Simulation summary

compound	space group	system	theory	result	expt.
CuSc3O6	P-1, #2	-	r2SCAN	crystallographic density D_x 4.28 g/cm^3; decomposition energy ΔE_d (compound minus competing phases) 82 meV atom⁻¹; cohesive energy (E_coh) 6.27 eV per atom	-
InTh2N3	P3m1, #156	-	r2SCAN	crystallographic density D_x 8.63 g/cm^3; decomposition energy ΔE_d (compound minus competing phases) 245 meV atom⁻¹; cohesive energy (E_coh) 5.97 eV per atom	-
AuIn2AlAs2Te2	P-4m2	-	r2SCAN+rVV10	crystallographic density D_x 6.18 g/cm^3; cohesive energy (E_coh) 3.33 eV per atom; electronic density of states at the Fermi level N(E_F) 0.003 per eV per atom	-
Hf3GaGe4Te	I-4m2, #119	-	r2SCAN+rVV10	crystallographic density D_x 10.04 g/cm^3; cohesive energy (E_coh) 5.25 eV per atom; electronic density of states at the Fermi level N(E_F) 0.273 per eV per atom	-
RbNaO	R-3m	-	r2SCAN+rVV10	crystallographic density D_x 3.41 g/cm^3; decomposition energy ΔE_d (compound minus competing phases) 62 meV atom⁻¹; cohesive energy (E_coh) 2.81 eV per atom	-
rock salt ZrN	-	-	r2SCAN	crystallographic density D_x 7.25 g/cm^3; decomposition energy ΔE_d (compound minus competing phases) 16 meV atom⁻¹; cohesive energy (E_coh) 7.18 eV per atom; electronic density of states at the Fermi level N(E_F) 0.32 per eV per atom	density 7.32 g/cm³ (theoretical density), cohesive energy 335 kcal/mol
W3Ir29	Pm-3m, #221	spin polarisation off	r2SCAN	crystallographic density D_x 22.21 g/cm^3; cohesive energy (E_coh) 7.31 eV per atom; electronic density of states at the Fermi level N(E_F) 0.77 per eV per atom	-
VSeS	Imma	-	PBEsol	crystallographic density D_x 5.16 g/cm^3; decomposition energy ΔE_d (compound minus competing phases) 114 meV atom⁻¹; electronic density of states at the Fermi level N(E_F) 0.74 per eV per atom	-
HgHfN2	R-3m, #166	-	r2SCAN+rVV10	crystallographic density D_x 11.38 g/cm^3; decomposition energy ΔE_d (compound minus competing phases) 280 meV atom⁻¹; cohesive energy (E_coh) 5.12 eV per atom	-
CuSbSe	Pmn21	-	r2SCAN	crystallographic density D_x 6.84 g/cm^3; decomposition energy ΔE_d (compound minus competing phases) 62 meV atom⁻¹; cohesive energy (E_coh) 3.09 eV per atom; electronic density of states at the Fermi level N(E_F) 0.34 per eV per atom	-
K4MgO3	P21	-	r2SCAN+rVV10	crystallographic density D_x 2.75 g/cm^3; cohesive energy (E_coh) 3.39 eV per atom	-
Nb14BeAl6C7	P63/m, #176	-	r2SCAN	crystallographic density D_x 6.39 g/cm^3; decomposition energy ΔE_d (compound minus competing phases) 40 meV atom⁻¹; cohesive energy (E_coh) 6.57 eV per atom; electronic density of states at the Fermi level N(E_F) 0.37 per eV per atom	-
CaGe	Cmcm, #63	-	r2SCAN	crystallographic density D_x 3.80 g/cm^3; cohesive energy (E_coh) 3.74 eV per atom; electronic density of states at the Fermi level N(E_F) 0.338 per eV per atom	-
Nb3Ag	C2/m, #12	-	r2SCAN	crystallographic density D_x 8.98 g/cm^3; decomposition energy ΔE_d (compound minus competing phases) 18 meV atom⁻¹; cohesive energy (E_coh) 5.52 eV per atom; electronic density of states at the Fermi level N(E_F) 1.10 per eV per atom	-
Rb4Sn2Te7	C2, #5	-	r2SCAN+rVV10	crystallographic density D_x 4.38 g/cm^3; decomposition energy ΔE_d (compound minus competing phases) 46 meV atom⁻¹; cohesive energy (E_coh) 2.88 eV per atom	-
CaHfN2	P4/nmm	-	r2SCAN	crystallographic density D_x 6.51 g/cm^3; cohesive energy (E_coh) 6.14 eV per atom	-